Simulation summary

compound, symmetry, case, theory, superconducting T_c for n-type doping of 0.1 electrons/atom [K], superconducting transition temperature from anisotropic theory with 0.1 added electrons per atom [K], λ at an electron doping of 0.1 e/atom, ω_log at an electron doping of 0.1 e/atom [meV]
BaPd2S4, P2_1/m, "carriers: electrons, per-atom: 0.1", DFT (PBEsol), 24.8, 24.5, 2.38, 10.4